Simulation summary

Measurements on GaSe (phase not stated) find a formation enthalpy of -145 kJ/mol (single crystal, 298.15 K, combustion and synthesis calorimetry). We ran r2SCAN+rVV10 on GaSe (gallium selenide) (space group Iba2) and found that its ΔEf is -0.5 eV/atom.
When NiIn2O5 (space group C2/c) is calculated with r2SCAN+U, the ΔEf is -1.4 eV/atom.